tetragonal Mg2PdNi in P4/mmm was studied in rMS-RPBEl, where its E_form equals -0.39 eV/atom.
Within GAM, tetragonal Ca3AgMg2 in P4/mmm is found to have an E_form of -0.08 eV/atom.
Within r²SCAN, orthorhombic MgZn2O3 in Immm is found to have an E_form of -1.75 eV/atom.
Within SevenNet-l3i5 (machine-learned potential), Sc3In2GaN6 in Amm2 is found to have an E_form of -0.85 eV/atom.